DFT results

AgLaSb<sub>2</sub> (P4/nmm, tetragonal) by r2SCAN+rVV10 → V/N 26.4 Å³/atom
rutile MnF<sub>2</sub> by r²SCAN → a 4.867 Å, unit-cell parameter c 3.294 Å [measured: a = 4.88, c = 3.32 Å (rutile type)]
Pb<sub>2</sub>O<sub>3</sub> (P2<sub>1</sub>/c, monoclinic), on the r2SCAN structure by r2SCAN with spin-orbit coupling → calculated energy gap 1.39 eV
rhombohedral perovskite CsGeCl<sub>3</sub> by vdW-DF2 → a 7.750 Å, unit-cell parameter c 9.776 Å